Calculated properties

r2SCAN gives Zr3GeAs2 (Immm) an imaginary dielectric function ε<sub>2</sub> (interband only) at 3 eV of 14 and an imaginary dielectric function ε<sub>2</sub> (interband only) at 5 eV of 10.
HSE06 gives Tl<sub>3</sub>PaPu<sub>3</sub>S<sub>8</sub> (R-3m, #166) a calculated bandgap of 1.81 eV.
r2SCAN predicts that Y<sub>6</sub>SnGe<sub>2</sub>S<sub>3</sub> (C2/m, #12) has a Bader partial charge averaged over Y sites of 1.75 e, a Bader partial charge averaged over Sn sites of -1.79 e, a Bader partial charge averaged over Ge sites of -2.04 e and a Bader partial charge averaged over S sites of -1.55 e.
r2SCAN+U predicts that Pr<sub>2</sub>NiO<sub>4</sub> (Cmce, #64) has a maximum atomic-sphere spin moment excluding 4f moments of 1.61 μB, an average spin splitting in the highest 1 eV of occupied states of 0.015 eV, a mean spin-splitting energy over the first 1 eV of the unoccupied bands of 0.024 eV and a ΔE (lowest non-altermagnetic order minus lowest altermagnetic order) of -0.1 meV per magnetic atom.
r2SCAN+rVV10 gives Sr2NiIrGe2 (Ibam) a 11 component of the elastic stiffness tensor in Voigt notation of 124 GPa, a 12 component of the elastic stiffness tensor in Voigt notation of 21.7 GPa, a 13 component of the elastic stiffness tensor in Voigt notation of 17.7 GPa, a 22 component of the elastic stiffness tensor in Voigt notation of 25.1 GPa, a 23 component of the elastic stiffness tensor in Voigt notation of 19.8 GPa and a 33 component of the elastic stiffness tensor in Voigt notation of 117 GPa.
r2SCAN gives Ba<sub>12</sub>SrAg<sub>5</sub> (Immm, #71) a cell volume per atom of 48.8 Å3/atom.
r2SCAN+rVV10 shifted to the HSE06 gap gives SrCu<sub>2</sub>Te<sub>2</sub> (P-3m1, #164) a long-wavelength index of refraction of 2.87, an ion-clamped dielectric constant of 8.26, an index of refraction n for 589 nm light of 3.28, a long-wavelength refractive-index anisotropy of 0.007, an optical birefringence at 589 nm of 0.011 and a direct absorption onset at α = 1 μm⁻¹ of 2.31 eV.
r2SCAN+U gives CaFeO<sub>2</sub>Cl (C2/m, #12) a number of 3d electrons per iron atom in filled states of 5.7, a normalized first moment of the occupied Fe 3d projected density of states about the VBM of -5.43 eV, a number of 2p electrons per oxygen atom in filled states of 5.2, a normalized first moment of the occupied O 2p projected density of states about the VBM of -2.54 eV, a number of 3p electrons per chlorine atom in filled states of 5.8 and a normalized first moment of the occupied Cl 3p projected density of states about the VBM of -2.34 eV.
r2SCAN+SOC gives Na5LiCl6 (C2/m) a valence-band spin splitting of 0.00 meV, a linear-in-k valence-band spin-splitting parameter of 0.00 eV Å, a spin-splitting energy ΔE (CB) of 0.00 meV and a conduction band spin splitting parameter α<sub>c</sub> of 0.00 eV Å.
r2SCAN predicts that Sc<sub>4</sub>Co<sub>2</sub>Pt (R-3m, #166) has a calculated bandgap of 0.00 eV.
r2SCAN gives SrPdZnGe<sub>2</sub> (I-4m2, #119) (remark: metallic, and in good metals electrons carry most of the heat) a Wiedemann–Franz electronic thermal conductivity at 300 K of 37 W m⁻¹ K⁻¹, a ratio of bulk modulus to shear modulus of 2.07, a speed of sound (longitudinal) of 4.36 km/s, a shear wave velocity of 2.37 km/s, a mean sound speed of 2.64 km/s, a T<sub>D</sub> of 291 K and a minimum lattice contribution to the thermal conductivity of 0.69 W m⁻¹ K⁻¹.
r2SCAN gives NaN<sub>2</sub>HO<sub>6</sub> (C2/c, #15) a number of 2p electrons per nitrogen atom in filled states of 1.8, a normalized first moment of the occupied N 2p projected density of states about the VBM of -7.76 eV, a number of 1s electrons per hydrogen atom in filled states of 0.5, a normalized first moment of the occupied H 1s projected density of states about the VBM of -9.30 eV, a number of 2p electrons per oxygen atom in filled states of 4.5 and a normalized first moment of the occupied O 2p projected density of states about the VBM of -3.22 eV.
r2SCAN+SOC gives Na2Pd3S4 (Fddd) a valence-band spin splitting of 0.00 meV, a linear-in-k valence-band spin-splitting parameter of 0.00 eV Å, a spin-splitting energy ΔE (CB) of 0.00 meV and a conduction band spin splitting parameter α<sub>c</sub> of 0.00 eV Å.
r2SCAN predicts that La<sub>2</sub>Mg<sub>3</sub>Ag (Pmm2, #25) (remark: metallic, and in good metals electrons carry most of the heat) has a ratio of bulk modulus to shear modulus of 1.85, a speed of sound (longitudinal) of 3.75 km/s, a shear wave velocity of 2.10 km/s, a mean sound speed of 2.34 km/s, a T<sub>D</sub> of 232 K and a minimum lattice contribution to the thermal conductivity of 0.49 W m⁻¹ K⁻¹.
r2SCAN+rVV10 predicts that Tl<sub>2</sub>PbHfSe<sub>4</sub> (C2/c, #15) has a 44 component of the elastic stiffness tensor in Voigt notation of 35.0 GPa, a 55 component of the elastic stiffness tensor in Voigt notation of 33.3 GPa, a 66 component of the elastic stiffness tensor in Voigt notation of 21.4 GPa, a 15 component of the elastic stiffness tensor in Voigt notation of -9.2 GPa, a 25 component of the elastic stiffness tensor in Voigt notation of 11.8 GPa and a 35 component of the elastic stiffness tensor in Voigt notation of -7.8 GPa.
r2SCAN+rVV10 predicts that strontium monocarbide (C2/m, #12) has a calculated bandgap of 0.00 eV.
r2SCAN+rVV10 gives BaPaTaS<sub>6</sub> (P-31c, #163) a cell volume per atom of 28.0 Å3/atom.
r2SCAN+rVV10 predicts that BaSrS2 (P63/mmc) has a 11 component of the elastic stiffness tensor in Voigt notation of 80.1 GPa, a 12 component of the elastic stiffness tensor in Voigt notation of 32.8 GPa, a 13 component of the elastic stiffness tensor in Voigt notation of 31.0 GPa, a 33 component of the elastic stiffness tensor in Voigt notation of 95.6 GPa and a 44 component of the elastic stiffness tensor in Voigt notation of 33.9 GPa.
r2SCAN+rVV10 gives InTaOBr<sub>2</sub>Cl<sub>2</sub> (C2, #5) an in-plane effective electron mass m*<sub>e</sub>,∥ of 0.56 m₀, a conduction-band density-of-states effective mass of 2.6 m₀, a N<sub>C</sub> (300 K) of 1e+20 cm^-3, an energy separation between the two lowest conduction bands of 2.20 eV, a hole effective mass of 0.95 m₀ and an in-plane hole effective mass of 0.65 m₀.
r2SCAN gives Mg<sub>3</sub>RhZn<sub>8</sub> (R3m, #160) an imaginary dielectric function ε<sub>2</sub> (interband only) at 3 eV of 17 and an imaginary dielectric function ε<sub>2</sub> (interband only) at 5 eV of 4.9.
r2SCAN predicts that Ba<sub>2</sub>IrO<sub>6</sub> (Fm-3m, #225) has an Ir spin moment magnitude (with SOC) of 0.25 μB and a total spin magnetic moment with spin-orbit coupling of 0.67 μB per formula unit.
r2SCAN predicts that La<sub>4</sub>O<sub>3</sub>N<sub>2</sub> (C2/m, #12) has a ratio of bulk modulus to shear modulus of 2.45, a speed of sound (longitudinal) of 4.86 km/s, a shear wave velocity of 2.50 km/s, a mean sound speed of 2.80 km/s, a T<sub>D</sub> of 310 K and a minimum lattice contribution to the thermal conductivity of 0.76 W m⁻¹ K⁻¹.
r2SCAN gives FeNi<sub>6</sub>Pd<sub>2</sub> (C2/m, #12) a plasma frequency ω<sub>p</sub> of 5.53 eV, a v<sub>F</sub>,rms of 4.26 ×10⁵ m/s, a ρ·λ of 9.16 ×10⁻¹⁶ Ω m², a minimum plasma energy ħω_p of 5.10 eV, a maximum plasma frequency of 5.91 eV and a best-axis ρλ of 8.62 ×10⁻¹⁶ Ω m².
r2SCAN+rVV10 predicts that Ta2WSe2S4 (P3m1) has a ρ of 7.47 g/cm^3.